At the PET-OMat-S (machine-learned potential) level, a (100)-oriented U2Pd2Sn surface [#127] (film thickness 11.2 Å) shows a surface formation energy of 1.3 J/m².
According to PBEsol, a (100)-oriented Li3UO4 surface [#139] (film thickness 8.9 Å) has a surface formation energy of 0.7 J/m².
According to MACE-MPA-0+D3(BJ) (machine-learned potential), a (11-20)-oriented MgCd2HgTe4 surface [#156] (film thickness 6.9 Å) has a surface formation energy of 0.3 J/m².
According to r²SCAN+SOC, the (11-20) surface of SrLaCu2Sb2 [P-3m1] (4.4 Å film) (remark: doubtful: it includes the strain energy of another functional's geometry) has a surface formation energy of 1.0 J/m².
At the MACE-MPA-0 (machine-learned potential) level, the (110) surface of Nb2MoNi [P4/mmm] (9.1 Å film) shows a surface formation energy of 2.1 J/m².
At the r2SCAN level, a (11-20)-oriented SnGe3S2Se2 surface [#160] (film thickness 3.9 Å) (remark: doubtful: it includes the strain energy of another functional's geometry) shows a surface formation energy of 0.1 J/m².
At the SevenNet-l3i5 (machine-learned potential) level, a (10-10)-oriented IrGa2 surface [#189] (film thickness 18.4 Å) shows a surface formation energy of 0.9 J/m².
At the PET-OMat-S (machine-learned potential) level, a (100)-oriented IrCo7Ni2 surface [#12] (film thickness 6.2 Å) shows a surface formation energy of 2.5 J/m².